Computed values

When Ta on Sn's site next to a vacancy of Sn in rutile SnO2 (space group P42/mnm) (charge -2, spin 1/2, about C1 symmetry, nucleus: Ta with 6 O at 1.82 to 2.15 Å, part of the defect, 5.03 Å from the atom with the most spin) is calculated with r²SCAN on HSE06 geometries (remark: transition-metal guests' couplings missed their lab check; the isotropic part lacks core polarization; in a test radical the isotropic part was over 25% off the all-electron value), the ¹⁸¹Ta anisotropic hyperfine parameter b (A∥ = a + 2b) is 0.08 MHz.